Crystal  Space group  Case  Method  Remark  Result
AlGa4Co  I4/mcm  substitutional Zn impurity at the Al site, 1 in 4  LDA  doubtful: it includes the strain energy of another functional's geometry  ΔE_sub 0.47 eV
Sc3Ga4Ge2  P-62m  (10-10) surface, 17.8 Å film  HSE12  -  density of states within about 0.2 eV of the Fermi energy 0.359 states/eV per atom
Co3FeV4Ta4  P422  -  r2SCAN+rVV10  -  atomic volume 13.9 Å³ per atom
Al2RhTa(110)  P4/mmm  4.1 Å film  r2SCAN+SOC  doubtful  density of states within about 0.2 eV of the Fermi energy 0.596 states/eV per atom